{"compound": "In2AlN3", "space_group": "Cmc2_1, no. 36", "method": "DFT (r2SCAN)", "occupation n_2p per N atom": 4.3, "barycentre of the filled part of the N 2p band referenced to the valence band edge E_v [eV]": -2.16}
{"compound": "C3H4BrN3O3Pb", "space_group": "Pna21", "method": "r²SCAN+rVV10", "occupation n_4p per Br atom": 5.5, "barycentre of the filled part of the Br 4p band referenced to the valence band edge E_v [eV]": -0.93}
{"compound": "Cs3K2CuSb2", "space_group": "R-3m, no. 166", "method": "r²SCAN+rVV10", "occupation n_5s per Sb atom": 1.7, "barycentre of the filled part of the Sb 5s band referenced to the valence band edge E_v [eV]": -7.80, "occupation n_5p per Sb atom": 4.7, "barycentre of the filled part of the Sb 5p band referenced to the valence band edge E_v [eV]": -0.84}
{"compound": "YPd9Au2", "space_group": "P4/mmm, no. 123", "method": "DFT (r2SCAN)", "occupation n_4d per Y atom": 1.9, "centre of gravity of the occupied Y 4d states with respect to the Fermi energy [eV]": -2.79, "occupation n_4d per Pd atom": 9.3, "centre of gravity of the occupied Pd 4d states with respect to the Fermi energy [eV]": -2.34, "occupation n_5d per Au atom": 9.7, "centre of gravity of the occupied Au 5d states with respect to the Fermi energy [eV]": -4.00}